First-principles data

When the (11-20) surface of NbAu2 in P6/mmm (4.6 Å film) is calculated with HISS, the computed band gap is 0.00 eV.